First-principles data

## ordered In$_{0.8}$Ga$_{0.2}$As in R3m
SevenNet-l3i5 (machine-learned potential) results
formation enthalpy: -0.24 eV per atom